formula; space group; case; theory; energy relative to the unstrained cell [meV/atom]; uniaxial stress, positive in tension [GPa]
rhombohedral NiTiSi4; R-3m; -1% uniaxial strain along [11-20]; MACE-MPA-0 (machine-learned potential); 0.562; -1.207
rhombohedral Al3In2As4Sb; R3m; -0.8% uniaxial strain along [11-20]; GGA-PBEsol; 0.449; -0.680